{"formula": "La3Zn4Ga4", "sg": "Immm", "xc": "r²SCAN", "volume [Å³/atom]": 21.8}
{"formula": "BiIn2AsS6", "sg": "P2_1", "xc": "r2SCAN+rVV10", "heat of formation [eV/atom]": -0.51}
{"formula": "ZrMnSb", "sg": "P4/nmm", "xc": "r²SCAN", "ρ_calc [g/cm³]": 7.41, "signed distance to the hull of all other phases (positive above) [meV per atom]": 27, "atomisation energy per atom [eV/atom]": 4.34, "DOS(E_F) [per eV per atom]": 0.50}
{"formula": "Sc4Mg3Cu", "sg": "P4/mmm", "xc": "GGA-PBEsol", "volume [Å³/atom]": 21.3}